Simulation summary

According to r2SCAN ΔSCF, a random atom in a-InGaZnO (In:Ga:Zn = 10:1:1) (pristine) (remark: not checked against measurements; a learned potential made the glass) has a scatter (1σ) of the core-level Zn 2p binding-energy shift (over 8 sites) of 0.22 eV, a core-level Zn 2p binding-energy shift (relative to its element's mean in the defect-free film, mean over the 5 sites where it's bonded to 4 O) of 0.05 eV and a core-level Zn 2p binding-energy shift (relative to its element's mean in the defect-free film, mean over the 3 sites where it's bonded to 5 O) of -0.06 eV.